Computed values

CoSi(100) slab with one Ag atom substituted at the Si site 3.0 Å below its Co/Si-terminated surface / rev-vdW-DF2 (remark: this method missed its lab check on pure metals; the clean slab may be magnetic) / substitution energy (Ag taken from solid Ag, Si returned to solid Si) 3.01 eV
NiSi(010) slab with one Pt atom substituted at the Si site 3.3 Å below its Ni/Si-terminated surface, b < a < c setting / RPBE on rescaled rev-vdW-DF2 geometries (remark: the same calculation in rev-vdW-DF2 missed its lab check on pure metals) / substitution energy (Pt taken from solid Pt, Si returned to solid Si) 0.80 eV / segregation energy (from the like site 5.0 Å deep, negative if this site is favored) -0.58 eV
one B atom replacing one Si atom 1.5 Å under the Si-terminated (111) face of CoSi2 / r2SCAN+rVV10 on rescaled rev-vdW-DF2 geometries (remark: the same calculation in rev-vdW-DF2 missed its lab check on pure metals; the thin clean slab is slightly more stable with its upper planes slid) / substitution energy (B taken from gaseous BH3 minus 3/2 H2, Si returned to solid Si) 0.47 eV
Al in place of one Ni atom 3.8 Å below the Ni-terminated δ-Ni2Si(100) surface, axes b < a < c, Al relaxes off the site / BEEF-vdW on rescaled rev-vdW-DF2 geometries (remark: the same calculation in rev-vdW-DF2 missed its lab check on pure metals; the clean slab may be magnetic; a host atom moved far off its site) / substitution energy (Al taken from solid Al, Ni returned to ferromagnetic solid Ni) 0.79 eV
substitutional As impurity at a lattice site 2.1 Å beneath the (0001) surface of Ru / r2SCAN+rVV10 on rescaled rev-vdW-DF2 geometries (remark: the same calculation in rev-vdW-DF2 missed its lab check on pure metals) / substitution energy (As taken from gaseous AsH3 minus 3/2 H2, Ru returned to solid Ru) 0.06 eV / segregation energy (from the like site 4.2 Å deep, negative if this site is favored) -0.13 eV
(110) face of tungsten with one fluorine atom incorporated substitutionally in its first atomic layer, fluorine relaxes away from the ideal site / r2SCAN+rVV10 on rescaled rev-vdW-DF2 geometries (remark: the same calculation in rev-vdW-DF2 missed its lab check on pure metals; metastable, as the impurity lies lower away from the site) / substitution energy (F taken from gaseous HF minus ½ H2, W returned to solid W) 0.19 eV / segregation energy (from the like site 4.4 Å deep, negative if this site is favored) -4.73 eV
substitutional Sb impurity at a lattice site 4.6 Å beneath the (110) surface of Ta / r2SCAN+rVV10 on rescaled rev-vdW-DF2 geometries (remark: the same calculation in rev-vdW-DF2 missed its lab check on pure metals) / substitution energy (Sb taken from gaseous SbH3 minus 3/2 H2, Ta returned to solid Ta) -1.85 eV
H in place of one Si atom 0.6 Å below the Si-terminated C54-TiSi2(111) surface, axes a < b < c, H sits at the side of the vacancy, whose formation is included / r2SCAN+rVV10 on rescaled rev-vdW-DF2 geometries (remark: the same calculation in rev-vdW-DF2 missed its lab check on pure metals; the clean surface is partly reconstructed) / substitution energy (H taken from gaseous ½ H2, Si returned to solid Si) 0.81 eV / segregation energy (from the like site 4.4 Å deep, negative if this site is favored) -1.07 eV
Ag on Ta's site in amorphous Ta4N5, mean over sites / DFT-r2SCAN (remark: not checked against measurements; a learned potential made the glass) / substitution energy (against bulk Ag and bulk Ta) 2.78 eV
substitutional Rh at the Mo site 3.1 Å below the Si-terminated (112) surface of tetragonal MoSi2 / RPBE on rescaled rev-vdW-DF2 geometries (remark: the same calculation in rev-vdW-DF2 missed its lab check on pure metals) / substitution energy (Rh taken from solid Rh, Mo returned to solid Mo) 0.17 eV / segregation energy (from the like site 5.0 Å deep, negative if this site is favored) -0.28 eV
Si on W's site in amorphous WSi2, mean over sites / PBEsol on r2SCAN geometries (remark: not checked against measurements; a learned potential made the glass; the glass settled further at some sites) / substitution energy (against bulk Si and bulk W) 1.45 eV
ZrSi2(021) slab containing one Si_Zr antisite defect 4.6 Å from its Si-terminated surface, axes c < a < b / BEEF-vdW on rescaled rev-vdW-DF2 geometries (remark: the same calculation in rev-vdW-DF2 missed its lab check on pure metals; metastable, as a structure with a displaced host atom lies lower) / substitution energy (Si taken from solid Si, Zr returned to solid Zr) 4.69 eV